Simulation summary

1. TiSi2 [Cmcm], He interstitial migration: r²SCAN (remark: not checked against measurements; reaching this path from the most stable site may cost more) migration barrier for diffusion along [001] (without zero-point energy) 0.82 eV, migration barrier for diffusion along [001] (with zero-point energy) 0.77 eV
2. Pd2Si [P-62m], C interstitial migration: RPBE on rescaled r2SCAN geometries (remark: not checked against measurements; one hop wasn't confirmed by a DFT saddle, so a barrier may be higher) migration barrier for diffusion along [001] (without zero-point energy) 1.18 eV, migration barrier for diffusion along [001] (with zero-point energy from r2SCAN) 1.19 eV
3. ZrSi2 [Cmcm], B migration by the interstitial mechanism, at rest B takes a site of Si and pushes that atom out: RPBE on rescaled r2SCAN geometries (remark: not checked against measurements; an unconverged hop may be higher) migration barrier for diffusion along [001] (without zero-point energy) 0.95 eV, migration barrier for diffusion along [001] (with zero-point energy from r2SCAN) 0.95 eV